First-principles data

With GAM, we obtain for a neutral Se self-interstitial in Cd7S5Se2 (I-4m2) (28-site supercell, all Δμ = 0 relative to the elemental phases) (remark: doubtful: it includes the strain energy of another functional's geometry) a formation energy of 2.5 eV.

With BEEF-vdW, we obtain for a neutral Co monovacancy in CoMg4 (I4/m) (60 atoms/cell) a density of states within about 0.4 eV of the Fermi level of 0.573 states/eV per atom, a spin polarisation near the Fermi level of -8.53 %, a net spin moment of the cell of 1.585 μB and a largest spin moment on one atom of 0.701 μB.

With DFT-PBEsol, we obtain for Fe-site Ru (site 1 of 4) in Fe4Mn3 (R3m) (x_Ru = 6.25%) (remark: not the ground state; doubtful: the cells may be in different spin or electronic states, so their differences needn't come from the stated change) a density of states within about 0.4 eV of the Fermi level of 1.294 states/eV per atom.

With DFT-PBEsol, we obtain for ordered Ni2Ge0.5Si0.5 (Pmn21) a density of states within about 0.4 eV of the Fermi level of 0.436 states/eV per atom.

Calculations on Ga3Y4Mg (P4/mmm) with DFT-HSE06 yield a density of states within about 0.4 eV of the Fermi level of 0.424 states/eV per atom.

Calculations on C-site N (site 4 of 6) in Sn2Si5C6Ge (R3m) (1/18 substitution) with vdW-DF-cx (remark: doubtful: it includes the strain energy of another functional's geometry) yield a substitution energy of 0.0 eV.

Calculations on ZnCr2C (P63/mmc) with DFT-r2SCAN yield a density of states within about 0.4 eV of the Fermi level of 0.722 states/eV per atom and a spin polarisation near the Fermi level of 23.31 %.

With DFT-HSE06, we obtain for a neutral Ta monovacancy (next to 4 Mo and 4 Ta) in Mo5Ta3 (R3m) (32 atoms/cell) a density of states within about 0.4 eV of the Fermi level of 0.569 states/eV per atom.